Calculations on the reaction [C6H6N]* + MoO2Cl2 → Cl* + [C6H6N]MoO2Cl at a full inhibitor layer of aniline (bound by aniline + NH2* → C6H6N* + NH3; 3.8 per nm²) on aminated (001) surface of monoclinic HfO₂ with bridging NH₂ and OH densities of 3.8 and 3.8 nm⁻², respectively (in-plane cell area 1.06 nm², pressure of the gas 10 Pa) with transition-state theory on optB88-vdW//r2SCAN+rVV10 (remark: not checked against measurements; an unconfirmed saddle; the slab has a lower form; with estimated vibrations) yield a log10 of the net rate per site in s⁻¹, ignoring competing reactions (250 °C) of -6.6, a log10 of the net rate per site in s⁻¹, ignoring competing reactions (400 °C) of -5.3 and a log10 of the net rate per site in s⁻¹, ignoring competing reactions (550 °C) of -4.4.
With optB88-vdW//r2SCAN+rVV10, we obtain for triisobutylaluminium adsorbed on a full inhibitor layer of butanethiol (bound by BuSH → C4H9S* + ½ H2; 5.7 per nm²), less one molecule per cell, on bare Ru(0001) (1.57 nm² cell) (remark: not checked against measurements) a molecular adsorption energy (negative if bound) of -1.16 eV.
With rev-vdW-DF2//r2SCAN+rVV10, we obtain for the reaction Ru(tmm)(CO)3 → Ru(CO)3* + tmm* (Ru(tmm)(CO)3 = tricarbonyl(trimethylenemethane)ruthenium) on (110) face of tungsten with a half monolayer of atomic oxygen adsorbed in threefold hollow positions (2×1 periodicity) (1.13 nm² supercell) (remark: not checked against measurements) a reaction energy (from the separated reactants to the adsorbed products, with the surface annealed) of -1.96 eV.
With r2SCAN+rVV10, we obtain for the reaction [C8H17O3P]H* + Hf(NMe2)4 → [C8H17O3P]Hf(NMe2)3* + HNMe2 (Hf(NMe2)4 = tetrakis(dimethylamido)hafnium) at a full inhibitor layer of octylphosphonic acid (bound by OctPO3H2 + OH* → PC8H18O3* + H2O; 4.1 per nm²) on a-SiO₂ with a surface OH coverage of 4.1 per nm² (1.45 nm² supercell) (remark: one patch of a glass that a learned potential made; the slab has a lower form) a Bader charge of the reacting O atom at the transition state of -1.55 e, a Bader charge of the reacting H atom at the transition state of 0.49 e, a Bader charge of the reacting Hf atom at the transition state of 2.39 e and a Bader charge of the reacting N atom at the transition state of -1.21 e.
With rev-vdW-DF2//r2SCAN+rVV10, we obtain for (cyclopentadienyl)tris(dimethylamido)hafnium adsorbed on clean tungsten-terminated WC(0001) (0.88 nm² supercell) (remark: not checked against measurements) a molecular adsorption energy (negative if bound) of -3.16 eV.
With r2SCAN+rVV10, we obtain for the reaction Mo(PhEt)(PhEt·H)* + H2 → Mo(PhEt·H)(H2)* + PhEt (with the co-reactant's H-H bond parted) on amorphous TiO₂ with 4.1 OH per nm² after the reaction O-H* + Mo(PhEt)2 → O-Mo(PhEt)(PhEt·H)* (1.46 nm² supercell) (remark: not checked against measurements; a higher saddle may lie on the way; a lower path may exist; an unconfirmed saddle; its electronic state is in doubt; one patch of a glass that a learned potential made; the precursor's own reaction is doubtful) an activation barrier (from the adsorbed state) of 1.17 eV and a transition-state energy (relative to the separated reactants) of 1.09 eV.
With optB88-vdW//r2SCAN+rVV10, we obtain for the reaction [C4H9S]* + AlH3(NMe3) → [C4H9S]AlH3* + NMe3 (AlH3(NMe3) = trihydrido(trimethylamine)aluminium) at a full inhibitor layer of butanethiol (bound by BuSH → C4H9S* + ½ H2; 6.1 per nm²) on pristine Cu(111) (1.48 nm² supercell) (remark: not checked against measurements) a reaction energy (from the separated reactants to the adsorbed products) of 1.37 eV and a reaction energy (from the separated reactants to the separated products) of 1.74 eV.
Calculations on dicarbonyl(cyclopentadienyl)(ethyl)ruthenium adsorbed on a full inhibitor layer of acetylacetone (enol) (bound by Hacac → C5H7O2* + ½ H2; 3.4 per nm²), less one molecule per cell, on bare TiN(100) (1.78 nm² cell, gas at 10 Pa) with transition-state theory on optB88-vdW//r2SCAN+rVV10 (remark: not checked against measurements; its electronic state is in doubt; with estimated vibrations) yield a log10 of the equilibrium fractional coverage by the intact molecule, ignoring reactions (250 °C) of -9.0.
Calculations on the reaction Mo(NtBu)2(NMe2)* + H2 → MoH(NtBu)2* + HNMe2 on β-Si3N4(0001) with 6.0 OH and 6.0 NH per nm², carrying the product of O-H* + Mo(NtBu)2(NMe2)2 → O-Mo(NtBu)2(NMe2)* + HNMe2 (1.50 nm² supercell) with ωB97M-V//r2SCAN+rVV10 (remark: not checked against measurements; the adsorbed and transition states count from slightly different forms of the surface; the precursor's own reaction is doubtful; the reference surface relaxed to a lower form; the slab has a lower form) yield an activation barrier (from the adsorbed state) of 1.57 eV.
With optB88-vdW//r2SCAN+rVV10, we obtain for the reaction O-H* + Hf(NEtMe)4 → O-Hf(NEtMe)3* + HNEtMe (Hf(NEtMe)4 = tetrakis(ethylmethylamido)hafnium) on amorphous InGaZnO4 with 6.9 OH per nm² (2.33 nm² cell) (remark: r2SCAN+rVV10 missed its lab check on barriers; one patch of a glass that a learned potential made; other bonds change too; the slab has a lower form) a transition-state energy (relative to the separated reactants) of -2.65 eV.
With transition-state theory on r2SCAN+rVV10, we obtain for bis(ethylcyclopentadienyl)ruthenium adsorbed on a full inhibitor layer of bis(dimethylamino)dimethylsilane (bound by SiMe2(NMe2)2 + H* → SiC4H12N* + C2H7N; 2.0 per nm²) on amorphous MoO3 with 4.1 OH per nm² (a model of molybdenum's native oxide) (1.46 nm² cell, gas at 10 Pa) (remark: not checked against measurements; one patch of a glass that a learned potential made; with estimated vibrations) a log10 of the equilibrium fractional coverage by the intact molecule, ignoring reactions (250 °C) of -7.9.
Calculations on the reaction Mo(CO)6 → Mo(CO)5* + CO at a full inhibitor layer of trimethoxy(phenyl)silane (bound by SiPh(OMe)3 + H* → SiC8H11O2* + CH4O; 1.8 per nm²), less one molecule per cell, on a-Al₂O₃ with a surface OH coverage of 7.2 per nm² (in-plane cell area 1.11 nm², pressure of the gas 10 Pa) with transition-state theory on HSE06-D3(BJ)//r2SCAN+rVV10 (remark: not checked against measurements; one patch of a glass that a learned potential made; the slab has a lower form; with estimated vibrations) yield a log10 of the net rate per site in s⁻¹, ignoring competing reactions (150 °C) of -5.9, a log10 of the net rate per site in s⁻¹, ignoring competing reactions (250 °C) of -4.9 and a log10 of the net rate per site in s⁻¹, ignoring competing reactions (350 °C) of -4.1.